Computed values

| Formula | Symmetry | Functional | Enthalpy of formation [eV per atom] |
|---|---|---|---|
| Pb2Sn2Se2STe | Cm, monoclinic | MACE-MPA-0 (machine-learned potential) | -0.5 |